Simulation summary

With PBEsol+D3(BJ), we obtain for PbAg2Te3 in Imm2, orthorhombic a density of states within about 0.2 eV of the Fermi energy of 0.384 states/eV per atom. Calculations on AlSrO3 in Pm-3m, cubic (+4.5% [110]/[001] shear strain) with AM05 yield a density of states within about 0.2 eV of the Fermi energy of 0.729 states/eV per atom, an E_strained − E_unstrained of 4.729 meV atom⁻¹ and a shear component of the stress tensor of 3.262 GPa.